Simulation summary

crystal  symmetry  theory  remark  result
cubic LaRhSi(110) slab  P213  RPBE  -  DFT-RPBE adsorption energy E_ads of N -1.18 eV
CsV3SnSb4  P6/mmm  r²SCAN+rVV10  -  magnetization M 0.00 Bohr magnetons per atom
4H polytype of SiC containing 10^17.8 Al dopant atoms/cm³ after 1500 °C growth in a 10^−1 bar hydrogen ambient with anion share 0.1 followed by annealing at 1200 °C  -  VASP (PBEsol with hybrid band edges)  hydrogen from H2 or its compound with the anion, whichever gives it the lower chemical potential  log₁₀ of the hole density in cm⁻³ 15.75; thermal ionisation energy of the acceptor 0.354 eV; μ − μ_sat -0.665 eV
LuAlO3  R3c  r²SCAN+rVV10  -  formation energy -3.63 eV per atom